Simulation summary

compound	case	method	remark	result
NH2-terminated α-cristobalite SiO2(101) (4.9 NH2/nm²)	reaction N-H* + HfCp(NMe2)3 → N-Hf(NMe2)3* + CpH (HfCp(NMe2)3 = (cyclopentadienyl)tris(dimethylamido)hafnium), 1.63 nm² cell	optB88-vdW//r2SCAN+rVV10	not checked against measurements; the slab has a lower form; the surface is metastable, as it has a lower form	reaction energy (from the separated reactants to the adsorbed products) -0.66 eV; reaction energy (from the separated reactants to the separated products) -0.12 eV; desorption energy of the gaseous product 0.54 eV
amorphous HfO2 with 6.7 OH per 100 Å² of surface	reaction O-H* + HfCl4 → O-HfCl3* + HCl at a full inhibitor layer of pivalic acid (bound by tBuCOOH + OH* → C5H9O2* + H2O; 3.3 per nm²), 1.19 nm² cell	HSE06-D3(BJ)//r2SCAN+rVV10	not checked against measurements; one patch of a glass that a learned potential made; the inhibitors move aside, over an unknown barrier	reaction energy (from the separated reactants to the adsorbed products) -1.34 eV; reaction energy (from the separated reactants to the separated products) -0.52 eV
bare TiN(100) slab	reaction [C6H5N]H* + ZnEt2 → [C6H5N]ZnEt* + C2H6 (ZnEt2 = diethylzinc) at a full inhibitor layer of aniline (bound by aniline → C6H6N* + ½ H2; 4.5 per nm²), less one molecule per cell,, 1.78 nm² cell, gas at 10 Pa	transition-state theory on rev-vdW-DF2//r2SCAN+rVV10	not checked against measurements; its electronic state is in doubt; with estimated vibrations	Arrhenius activation energy of the reaction from the adsorbed state (250 °C) 1.66 eV; log10 of the rate constant of the reaction from the adsorbed state in s⁻¹ (250 °C) -2.7; log10 of the reverse rate constant in s⁻¹ (250 °C) -10.1; Arrhenius activation energy of desorption of the gaseous product (250 °C) 0.19 eV; log10 of the rate constant of desorption of the gaseous product in s⁻¹ (250 °C) 11.5